Calculated properties

## tetragonal Ti1 V1 (space group P4/nmm), Ti-site Hf, 1/16 substitution
hybrid DFT (HSE06) results
average DOS within approximately ±0.4 eV of the Fermi level: 0.920 states/eV per atom

## rock-salt MgSe (space group Fm-3m), Mg-site Ni, 1/27 substitution
DFT (r2SCAN) results
substitution energy E_sub: 2.8 eV

## orthorhombic Cu1 La1 O3 (010) (space group Ama2), 19.0-Å-thick slab
hybrid DFT (HSE06) results
ionization potential (IP): 5.7 eV

## tetragonal Cu2 Ta1 Ti3 (space group P4/mmm)
DFT (PBEsol) results
average DOS within approximately ±0.4 eV of the Fermi level: 1.184 states/eV per atom
c11: 184.4 GPa
c12: 102.3 GPa
c13: 139.9 GPa
c33: 192.8 GPa
c44: 58.29 GPa

## MAX-phase V2GaC, Ga-site Ir, 1/8 substitution
DFT (r2SCAN) results
average DOS within approximately ±0.4 eV of the Fermi level: 0.548 states/eV per atom

## orthorhombic Ca3 Mo2 O10 Pb1 (space group Pmm2)
rev-vdW-DF2 results
remark: doubtful
effective mass of electrons: 1.81 m0

## triclinic In1 La3 Ni1 S6 Sb1 (space group P1), short dopant–dopant distance
hybrid DFT (HSE06) results
remark: not the ground state; doubtful: it includes the strain energy of another functional's geometry
defect–defect interaction energy (negative if attractive): -2.721 eV

## CaNb2Ir2 (space group I4/mmm), neutral Nb vacancy, 25-atom cell
r2SCAN+D3(BJ)-ATM+SOC results
average DOS within approximately ±0.4 eV of the Fermi level: 0.530 states/eV per atom

## cubic Hf3 Mg1 N4 (space group Pm-3m), neutral Mg vacancy, 32-atom supercell, referenced to the pure elements
OFR2 results
remark: doubtful
defect formation energy: 1.5 eV

## rhombohedral At2 Pb1 (space group R-3m), 2D sheet, 1L
rev-vdW-DF2 results
ionization potential (IP): 6.0 eV

## MgZrRhIn (space group F-43m), (110) surface, 11.6 Å film
vdW-DF-C09 results
electron work function: 3.5 eV

## trigonal Cd1 Na2 S1 Te1 (11-20) (space group P3m1), 11.4-Å-thick slab
hybrid DFT (HSE06) results
computed band gap E_g: 2.5 eV

## RbVOI4 (space group C2/m)
SCAN+rVV10 results
magnetic moment per atom: 0.2 μB per atom

## O8 P2 W1, P-site N in a sheet, 1/6 substitution
hybrid DFT (HSE06) results
computed maximum bandgap in the neighbourhood of the Fermi energy: 2.931 eV
computed gap between the highest occupied and lowest unoccupied levels: 2.931 eV

## HfO2 (space group C2/m), (100) surface, 7.7 Å film
DFT-LDA results
remark: doubtful: it includes the strain energy of another functional's geometry
surface energy γ: 1.3 J m⁻²

## cubic O8 Sn1 Zr3 (space group P-43m), Zr-site In, 1/12 substitution
LMBJ results
net spin magnetization integrated over the cell: 1 μ_B
largest single-site spin moment (m_max): 0.065 μ_B